First-principles data

Q: What does r²SCAN give for an added carbon atom in amorphous Ru₇₂B₂₈ (in a single cell, at the most stable site, nearest Ru atoms at 2.01, 2.02, 2.04, 2.08, 2.09, 2.28 Å) (remark: a learned potential made the glass)?
A: The ω_min of the three C vibrational modes in the frozen-host approximation is 452 cm^-1, the vibrational wavenumber of C in the frozen host (intermediate of three modes) is 502 cm^-1 and the vibration frequency of the stiffest of the three carbon modes in a static host is 653 cm^-1.

Task: estimate the rev-vdW-DF2 result for the C adatom on the Al-terminated Al₃Ti(110) surface (C coverage 1.4 atoms/nm², lowest-energy site).
Answer: C vib. freq. (fixed host, min. of 3 modes) 428 cm^-1, C local vibrational mode (LVM) frequency, middle of three, host frozen 525 cm^-1 and highest of three vibrational eigenfrequencies with only the C atom free to move 540 cm^-1